Crystal; System; Functional; Remark; Result
wurtzite gallium mononitride; defect pair of Li substituting for Ga and Zn substituting for Ga (Li_Ga–Zn_Ga), total spin moment of 2 μB in the -1 charge state and 1 μB in the -2 charge state; DD-r2SCAN; the pair isn't bound at some charges; "mass-weighted lattice relaxation ΔQ between the -1 and -2 charge states 1.84 amu^½ Å; largest atom displacement on changing charge state, -1/-2 0.18 Å"
pristine Rh(111); band of the rock of CH3 bonded to O (2 modes per cell) at the reacting site before the step OMe* → O* + CH3* (earlier: OMe is adsorbed alone), 1.0 nm² surface cell; r2SCAN+rVV10; such values missed their lab check in r2SCAN+rVV10; "intensity-weighted harmonic frequency ΣI_iω_i/ΣI_i 1153 cm^-1; harmonic frequency of the deuterated isotopologue (D replacing H) 898 cm^-1"
cubic gallium(III) arsenide; Tc replacing Ga, spin magnetic moments of 1 and 0 μB in charge states +1 and 0, respectively; HISS; this method missed its lab check; "donor level (+1/0) above Ev 0.21 eV; donor level (+1/0) below Ec 1.51 eV"
Cu occupying Al sites at a symmetric tilt boundary in CsCl-type NiAl (Σ = 5, boundary plane (210), tilt axis [001]); 1.36 solute atoms/nm²; LAK + Landauer transport; "the same calculation in r2SCAN missed its lab check on pure metals' clean boundaries; may not be converged"; "ΔγGB (specific resistance change from the clean GB) 0.045 fΩ m²; resistance-area product 0.896 fΩ m²; mean electron reflectivity 47.6 %; areal Landauer conductance 0.5315 ×10¹⁵ S/m²"
Si–Si bond rupture on H₂O attack in aqueous medium (silicon represented by the cluster SiH2(SiH3)–SiH3); 1 additional explicit water molecule(s), neat water, direct mechanism without adduct; LC-ωPBE-D3(BJ)/SMD//B3LYP-D4; "this method missed its lab check; the change with temperature is unreliable"; "log10 of the Eyring rate constant per bond (s⁻¹) in pure water at 80 °C -13.8; log10 of the Eyring rate constant per bond (s⁻¹) in pure water at 160 °C -10.0"
P on N's site beside a vacancy of N in free-standing monolayer h-BN; -; r2SCAN+rVV10; "depends on the cell's size; a lower bound, as the guest's own compounds aren't counted; not checked against measurements"; "ΔHf of the neutral defect, B-rich, P referenced to black P 5.54 eV; ΔHf of the neutral defect, N-rich, P referenced to black P 10.91 eV"
Si2Cl6 adsorbed on hydroxylated monoclinic HfO2(-111), with 2.3 terminal OH, 2.3 bridging OH and 2.3 H2O per nm²; intact molecule, surface coverage 0.76 nm^-2; HSE06-D3//r2SCAN+rVV10; "not checked against measurements; at best metastable, as a reacted form is lower in r2SCAN+rVV10; a bond of the surface opens"; adsorption energy (negative if bound) -1.99 eV
amorphous-phase GeS2; reaction Ge-S + HCl → Ge-Cl + H-S of one molecule with one Ge-S bond, at a typical Ge–S–Ge linkage of 82°, breaking bond 2.27 Å, target Ge bonded to 4 S, leaving S to 2 Ge; r2SCAN on r2SCAN+rVV10 geometries; "the same calculation in r2SCAN+rVV10 missed its lab check on reaction energies; a learned potential made the glass"; product-state energy with the free molecule plus empty glass as the zero of energy (negative = more stable) 0.15 eV
bare Mo(110) surface; "F atom (bonded to C, and to Mo of the surface; one of 2 alike) of intact adsorbed CF2, adsorbate coverage of 0.89 per nm²"; PBEsol ΔSCF on r2SCAN+rVV10 geometries; "its lab check passed, but had no case like this; at best metastable, as a reacted form is lower"; F 1s BE (vs. EF, one-point calibration to experiment) 686.10 eV
SiH3SiH2 adsorbed on Si-terminated IrSi(011) (axes b < a < c) precovered with 2.5 CH2CHCH2 per nm²; supercell area of 1.57 nm²; r2SCAN+rVV10//rev-vdW-DF2; "the same calculation in rev-vdW-DF2 missed its lab check on clean surfaces; an adsorbate has partly split"; ΔE_ads relative to the clean surface (positive = weaker adsorption) 0.59 eV
atomic nitrogen incorporated interstitially just below the Si-terminated (011) facet of PtSi; axis convention b < a < c, θ(N) = 1.3 nm⁻², preferred site 0–2.37 Å deep; rev-vdW-DF2; a whole plane shifted sideways, so it may depend on the slab's size; "lowest of the three vibrational frequencies of N (host atoms fixed) 450 cm^-1; median of the three nitrogen vibration frequencies in the rigid-lattice approximation 625 cm^-1; vibrational wavenumber of N in the frozen host (highest of its three modes) 689 cm^-1"
anatase TiO2 (I41/amd) with a 3.12% Cl fraction on the O sublattice (1.8×10²¹ cm⁻³); neutral dopants repeated periodically, r2SCAN lattice constants of the undoped host, site symmetry m (Cs), SOC neglected; r2SCAN meta-GGA; the same calculation in HSE06 missed its lab check; calculated change in Eg with doping (host-like valence edge to host-like conduction edge) 0.199 eV
short-circuited metal-ferroelectric-metal capacitor with (001)-oriented Pca21 Hf0.5Zr0.5O2 and RuAl(110) electrodes; 8 cation planes thick, ordered alloy, CsCl-type RuAl strained to fit the film, abrupt single-domain model, polarization counted from cubic fluorite, with 1 O added for each outermost cation at its top interface; TASK on r2SCAN+rVV10 geometries; "not checked against measurements; an electrode reconstructed"; polarisation-induced change in mean electron barrier Δφn (both interfaces, up state minus down state) -0.20 eV
Si(100)-(2×1), with one Cl on each dimer atom; one impact of a neutral 75 eV Ar atom, incident along the normal, aimed at a point 0.1 Å from the highest atom, which is Cl, on a line that passes 0.10 Å from Cl 1.9 Å above the top and 0.67 Å from Si at the top, slab at 0 K, at the moment of the greatest force on the projectile; RPBE on r2SCAN geometries; "not checked against measurements; one trajectory, not a mean"; potential energy U, with U = 0 for the slab at rest and the projectile infinitely far away 38.70 eV
α-diarsenic triselenide; C substituting for Se (C_Se), at the 4e position coordinated by 2 As atoms, mean bond length 2.41 Å, using elemental reservoirs; HSE06 hybrid DFT; "a lower state may be missing; not checked against measurements"; formation energy (charge +2, Fermi level at VBM) 2.47 eV
CH2OH adsorbed on Ru(0001) precovered with 0.6 cymene per nm²; 1.59 nm² cell, cymene: p-cymene; optB88-vdW//rev-vdW-DF2; "the same calculation in rev-vdW-DF2 missed its lab check on clean surfaces; the clean surface's cell may differ in width"; ΔE_ads relative to the clean surface (positive = weaker adsorption) 0.02 eV
the reaction Ni(iPr-dad)2* → Ni(CH3CH(CH3)NCHCHNC(CH3)CH3)(iPr-dad)* + H* on Ni/Si-terminated NiSi(111) precovered with 0.6 iPr-dad per nm²; 1.54 nm² cell, iPr-dad: 1,4-diisopropyl-1,4-diazabutadiene; harmonic transition-state theory on optB88-vdW//rev-vdW-DF2; "the same calculation in rev-vdW-DF2 missed its lab check on clean surfaces' barriers; the layer rearranges into a higher form than its reference, and a lower one may exist; may be too fast, as any rise to the separated fragments isn't counted"; "decadic logarithm of the forward rate coefficient in s⁻¹ at 200 °C 6.7; decadic logarithm of the forward rate coefficient in s⁻¹ at 300 °C 8.1; decadic logarithm of the forward rate coefficient in s⁻¹ at 400 °C 9.0"
amorphous In-Ga oxide (In:Ga = 1:5); "O atom (bonded to 3 Ga; 3.83 Å from the defect) at interstitial H (charge -1; as a hydroxyl; nearest metals Ga at 2.6 Å, In at 2.7 Å, Ga at 2.8 Å, Ga at 3.1 Å and Ga at 3.2 Å)"; r2SCAN meta-GGA; "such values missed their lab check; a learned potential made the glass; metals trap two of the electrons, and in HSE06 such forms are almost never as stable as charge +1; includes a lasting rearrangement of the glass"; "oxygen-17 quadrupolar coupling C_Q 5.46 MHz; asymmetry parameter of the nuclear quadrupole interaction 0.67"
low quartz (silicon(IV) oxide); B interstitial (B_i), total magnetic moment 1 μB for q = +2 and 0 μB for q = +1, metastable configuration at q = +2; DD-r2SCAN; "one charge is never the lowest (negative U); such barriers missed their lab check, and real ones can be far lower"; "classical hole capture barrier at charge +1 from the configuration coordinate diagram 0.11 eV; Marcus barrier for hole capture in charge state +1 0.03 eV"
SnSSe over ZrSe2 (Se, Sn and S planes from the bottom up) at the AbC AbC/AbC BcA midpoint stacking; stacking notation starts at the bottom, capitals mark anions, common in-plane lattice imposed on the layers; HSE06-D3(BJ) on r2SCAN+rVV10 geometries; not checked against measurements; ΔV (top vacuum − bottom vacuum) -313.1 mV
GaAlAs2 (P-4m2) with Mg on 6.25% of the Ga sites (6.8×10²⁰ cm⁻³); ordered alloy, periodic array of neutral dopants, at the undoped r2SCAN lattice, no spin-orbit coupling; r2SCAN meta-GGA; not checked against measurements; number of free holes per dopant atom 1
step Al(N,N'-dimethylacetamidinate)(CH3)2* → Al(CH3)2* + N,N'-dimethylacetamidinate* on Al-terminated Ni2Al3(10-11); Me-amd: N,N'-dimethylacetamidinate; rev-vdW-DF2; this method puts whole depositions too far uphill; reaction energy at infinite separation of the adsorbed species -0.04 eV
amorphous indium-zinc oxide (2:1 In:Zn); "O atom (neighbours Zn at 2.03 Å (which has 4 O), Zn at 2.08 Å (4 O), In at 2.09 Å (5 O), In at 2.17 Å (5 O); 3.36 Å from the defect) at an O vacancy (charge +2; the missing O was bonded to 3 In; nearest metals In at 2.0 Å, In at 2.3 Å, Zn at 3.3 Å, In at 3.3 Å and In at 3.6 Å)"; r2SCAN meta-GGA; "not checked against measurements; a learned potential made the glass; the structure isn't a minimum in HSE06; includes a lasting rearrangement of the glass; without the cell's charged background, about 0.2 eV higher per unit of positive charge; with the core hole its sign may differ"; "ΔEB(O 1s, initial state) with respect to the pristine-film O average -0.03 eV; O 1s binding energy shift without final-state effects, relative to the same atom in the absence of the defect -0.32 eV"
hafnon (hafnium(IV) silicate); defect pair of Ti substituting for Hf and a Si monovacancy (Ti_Hf–V_Si), -1 charge state, S = 1/2, near-C2v symmetry; r2SCAN on HSE06 geometries; -; "spin population summed over all Hf atoms -0.02 electrons; spin population summed over all O atoms 1.02 electrons; spin population summed over all Si atoms 0.00 electrons; spin population summed over all Ti atoms 0.00 electrons"
gaseous Ti(OiPr)4; name: tetraisopropoxotitanium (TTIP); G0W0@ωB97X-D3(BJ)//ωB97X-D3(BJ); not checked against measurements; "vertical ionization energy from occupied level 13 (counted from the HOMO, degenerate levels as one) 14.6 eV; vertical ionization energy from occupied level 14 (counted from the HOMO, degenerate levels as one) 15.3 eV; vertical ionization energy from occupied level 15 (counted from the HOMO, degenerate levels as one) 16.0 eV; vertical ionization energy from occupied level 16 (counted from the HOMO, degenerate levels as one) 16.2 eV; vertical ionization energy from occupied level 17 (counted from the HOMO, degenerate levels as one) 19.1 eV; vertical ionization energy from occupied level 18 (counted from the HOMO, degenerate levels as one) 22.4 eV"
gas-phase dissociation Hf(allyl)(NMe2)3 → Hf(NMe2)3 + allyl; -; B2GP-PLYP-D3(BJ)//ωB97X-D3(BJ); not checked against measurements; bond dissociation energy D_0 3.06 eV
amorphous gallium-zinc oxide (1:5 Ga:Zn); "Zn atom (bonded to 4 O; 3.33 Å from the defect) at an O vacancy (charge +2; the missing O was bonded to 2 Ga and 1 Zn; nearest metals Ga at 1.9 Å, Zn at 2.2 Å, Zn at 3.3 Å, Zn at 3.5 Å and Zn at 3.5 Å)"; r2SCAN meta-GGA; "not checked against measurements; a learned potential made the glass; includes a lasting rearrangement of the glass; without the cell's charged background, about 0.2 eV higher per unit of positive charge; with the core hole its sign may differ"; "ΔEB(Zn 1s, initial state) with respect to the pristine-film Zn average -0.19 eV; Zn 1s binding energy shift without final-state effects, relative to the same atom in the absence of the defect -0.02 eV"
interstitial H in amorphous In-Ge oxide (In:Ge = 5:1); charge +1, as a hydroxyl whose O is bonded to In at 2.25 Å, In at 2.29 Å, In at 2.35 Å, with the next O 1.54 Å from H; r2SCAN meta-GGA; "a learned potential made the glass; this method's wavenumbers just missed their lab check"; "harmonic ν(O-H) 2534 cm^-1; O-H bond length 1.027 Å; q_Bader(H) 0.63 e"
thermally activated ALD of W on tungsten (110) with a WCl5 half-cycle followed by the AlH3(N(CH3)3) half-cycle; doses: 10 Pa for 2 s then 100 Pa for 10 s, with 5 s purges; a mean-field microkinetic model on r2SCAN+rVV10//rev-vdW-DF2 (worse than guessing on published processes); "this model missed its lab check; saturation is unsure, as dense layers rebuild the surface; no growth of W, with solid C favoured; that may be false, as this functional puts deposition too far uphill; the co-reactant alone keeps depositing its own metal; a gap in growth may be false, as a full layer can jam in the model"; net W growth per cycle at 200 °C 0.00 atoms/nm²
amorphous In-Ga-Zn oxide (In:Ga:Zn = 1:4:1); "Ga atom (bonded to 4 O; to 6 O without the defect; 2.00 Å from the defect) at an O vacancy (charge 0; the missing O was bonded to 3 Ga; nearest metals Ga at 1.4 Å, Ga at 1.7 Å, Ga at 2.0 Å, Ga at 3.3 Å and Ga at 3.7 Å)"; LAK on r2SCAN geometries; "such values missed their lab check; a learned potential made the glass; includes a lasting rearrangement of the glass"; ⁷¹Ga NMR quadrupolar coupling parameter C_Q -12.2 MHz
hydroxylated α-Al2O3(0001), with 15.3 bridging OH per nm²; "reaction O-Ta(NtBu)(NEt2)2* + H2O → O-Ta(NtBu)(NEt2)(OH)* + HNEt2 (co-reactant's ligand exchange; following O-H* + Ta(NtBu)(NEt2)3 → O-Ta(NtBu)(NEt2)2* + HNEt2; the grafted Ta is bonded to one O and two OH of the surface), 1.37 nm² cell"; rev-vdW-DF2//r2SCAN+rVV10; "r2SCAN+rVV10 missed its lab check on barriers; a higher saddle may lie on the way; a lower path may exist"; "E_act (adsorbed reactants → TS) 1.32 eV; barrier height measured from the separated reactants 0.60 eV; reverse barrier from the adsorbed products 0.65 eV"
diamond(100)-(2×1), with one H on each dimer atom; etch step H2O2(g) → H2O (near the surface, with no covalent bond to it) + O (on a further C and a further H), with the surface's C-H parted (the first reaction of H2O2 near the C-C back bond of (*C)2(*CH)CH), 1.01 nm² cell; r2SCAN+rVV10; -; "zero-point energy change upon adsorption prior to reaction 0.03 eV; difference in zero-point vibrational energy between the product and the separated reactants 0.07 eV"